Calculated properties

r2SCAN gives a thin film exposing the (100) face of Ca2AlF8 (about 13 Å thick (on the ordered crystal's own axes), with Ba for the outermost Ca) a vacuum work function of 6.35 eV.

r2SCAN predicts that orthorhombic Cu4Sn3Bi in Pmm2, orthorhombic has a unit cell dimension a of 4.208 angstrom, a lattice parameter b of 5.042 angstrom and a lattice parameter c of 7.295 angstrom.

LDA predicts that a Pb atom occupying a Mg lattice site (PbMg) in antifluorite dimagnesium carbide (1 in 32) (remark: doubtful) has a total spin moment per cell of 0.000 Bohr magnetons.

vdW-DF2 predicts that the neutral O interstitial (O_i) in rhombohedral Ti3PtSe6 in R-3, rhombohedral (30-atom cell, from the pure elements) (remark: doubtful: it includes the strain energy of another functional's geometry) has a ΔE_f of -1.27 eV.

r2SCAN gives trigonal Al2BP2As (11-20) in P3m1, trigonal (7.4 Å film) a surface formation energy of 0.88 J/m2.

HSE06 gives Hf substituting for Lu in BaLu2O4 in Fd-3m (12.5% Hf) a calculated width of the largest electronic gap close to E_F of 4.227 eV and a calculated highest occupied to lowest unoccupied eigenvalue gap of 0.000 eV.

HSE06 predicts that the neutral N interstitial (N_i) in rhombohedral Ca5Y3S8 in R-3m, rhombohedral (32-atom cell, from the pure elements) (remark: doubtful: it includes the strain energy of another functional's geometry) has a ΔE_f of 0.60 eV.

rVV10 gives a neutral S vacancy (next to 1 Pt and 2 Sn) in TiSn2PtS8 in P2/m (24-atom cell) a DOS within ~0.4 eV of E_F of 0.240 states/eV per atom.

HISS gives a Sn atom occupying a Pt lattice site (SnPt) in L12 Fe3Pt (1 in 8) (remark: doubtful: the cells may be in different spin or electronic states, so their differences needn't come from the stated change) a DOS within ~0.4 eV of E_F of 0.205 states/eV per atom, an electron spin polarization in an energy window around E_F of -9.01 %, a total spin moment per cell of 75.46 Bohr magnetons and a largest on-site spin moment of 3.223 Bohr magnetons.

PBEsol predicts that monoclinic Pd2NiTe4 (110) in C2/m, monoclinic (7.6 Å film) has a calculated bandgap of 0.00 eV.

HSE06 predicts that PtZn4Ag4 in Cm (remark: doubtful: the cells may differ in a second way, such as a distortion that only some of them made, so their differences needn't come from the stated change) has a DOS within ~0.4 eV of E_F of 0.239 states/eV per atom.

LDA predicts that monoclinic Pb2HgS2I2 in C2/m, monoclinic has a calculated width of the largest electronic gap close to E_F of 1.907 eV and a calculated highest occupied to lowest unoccupied eigenvalue gap of 1.907 eV.

r2SCAN+rVV10 gives a Li atom occupying a Mg lattice site (LiMg) (4-fold site) in trigonal magnesium germanide in P31m, trigonal (1 in 18) a DOS within ~0.4 eV of E_F of 0.209 states/eV per atom.

HSE06 predicts that BaPtIn3 in P4/nmm (remark: doubtful) has a DOS within ~0.2 eV of E_F of 0.470 states/eV per atom.

r2SCAN gives an O atom occupying a N lattice site (ON) in orthorhombic Ti4GaN2 in Cmcm, orthorhombic (12.5% O) a unit cell dimension a of 3.128 angstrom, a lattice parameter b of 10.33 angstrom, a lattice parameter c of 10.71 angstrom, a ⟨d⟩ from the doped site to its 6 NNs of 2.147 angstrom and a relative change in volume per atom of 0.059 %.

HSE12 predicts that Ga substituting for V (4-fold site) in Sc2VO5 in I-4 (1 in 5) (remark: doubtful: the run may have ended in a false, metastable or unconverged electronic or spin state) has a calculated width of the largest electronic gap close to E_F of 2.688 eV and a calculated highest occupied to lowest unoccupied eigenvalue gap of 0.000 eV.

PBEsol predicts that the (001) surface of Mg4CuGa in C2/c (7.2 Å film) has a surface formation energy of 0.96 J/m2.

r2SCAN gives the (001) surface of VP4 in C2/m (9.8 Å film) a DOS within ~0.2 eV of E_F of 0.379 states/eV per atom.

WC gives TiVRuSi2 in Pmc21 (remark: doubtful: it includes the strain energy of another functional's geometry) an energy of mixing ΔE_mix (reference states: Ti2RuSi2 and V2RuSi2, both in space group P4/mbm) of 11.37 meV/atom.

PBEsol+SOC gives the (11-20) surface of UPt in R-3m (4.3 Å film) a DOS within ~0.2 eV of E_F of 2.398 states/eV per atom, a largest on-site spin moment of 2.014 Bohr magnetons and a highest atom-resolved orbital moment m_L in absolute value of 1.375 Bohr magnetons.

HSE06 gives orthorhombic In3Al2P3As2 (100) in Imm2, orthorhombic (8.2 Å film) an electron affinity (EA) of 3.79 eV.

r2SCAN predicts that the (110) surface of YAg2Al2 in P4/nmm (8.5 Å film) has an average nearest-neighbor distance ⟨d_NN⟩ of 2.686 angstrom, a z_max − z_min of the slab's atomic positions of 6.880 angstrom and a closest atom–atom distance of 2.479 angstrom.

HSE06 predicts that cubic VMo (110) in Fd-3m, cubic (4.3 Å film) has a DOS within ~0.2 eV of E_F of 0.991 states/eV per atom.

r2SCAN predicts that tetragonal TiNi2Al5 (100) in I4/mmm, tetragonal (7.8 Å film) has a surface formation energy of 1.92 J/m2.